First-principles data

compound; case; theory; remark; force pulling the SiCl(NH2) back (at 92.47 fs) [eV/Å]; force pulling the SiCl(NH2) back (at 110.47 fs) [eV/Å]; force pulling the SiCl(NH2) back (at 127.6 fs) [eV/Å]
rearranged form of amorphous Si3N4 with NH2 and NH, then modified (added HCl: 3.4 per nm²); recoil ejection of SiCl(NH2) from the surface, kick along the outward normal to the group SiCl(NH2) as a whole, which has 2 Si-N bonds to the surface and whose Si lies 1.89 Å below the highest atom, 1.16 nm² cell at 0 K, one trajectory after a recoil of 17.62 eV; r2SCAN molecular dynamics; a learned potential made the glass; 0.20; 0.07; 0.03